Ga2Al2N3Sb [P3m1]; PBE; volume per atom 15.4 Å3/atom
Na2H2AsCl [Pm]; PET-OMat-S (machine-learned potential); volume per atom 20.4 Å3/atom
Hf2CN [R-3m], +3% biaxial strain in the (11-20) plane; PET-MAD-S 1.6 (machine-learned potential); volume per atom 12.6 Å3/atom
ruthenium cobalt platinum silicide RuCoPt2Si8 [P2/m], at 2.5 GPa; PET-OMat-S (machine-learned potential); volume per atom 14.9 Å3/atom
ordered MoSe0.25S1.75 [Cm]; GFN1-xTB (tight binding) (remark: doubtful: it relaxed to a cell whose proportions differ from the given one's by over 8%); volume per atom 18.2 Å3/atom
ordered HfS0.4Se1.6 [P-3m1]; PET-OMat-S+D3(BJ) (machine-learned potential); volume per atom 23.7 Å3/atom
potassium tetrafluoropalladate(II) [I4/mmm], -1% biaxial strain in the (001) plane; PBE; volume per atom 17.7 Å3/atom
Hf3ZrO8 [Cmmm]; SevenNet-l3i5 (machine-learned potential); volume per atom 11.0 Å3/atom
Nb2Se5 [P2/m]; PBE; volume per atom 28.9 Å3/atom
magnesium zinc oxide Mg5ZnO6 [P-6m2]; CHGNet 0.3.0 (machine-learned potential); volume per atom 11.5 Å3/atom
BaPd2PAs [P4/mmm], +3% biaxial strain in the (001) plane; MACE-MPA-0 (machine-learned potential); volume per atom 22.3 Å3/atom
Cd5Hg3S7Se [R3m]; LDA; volume per atom 24.8 Å3/atom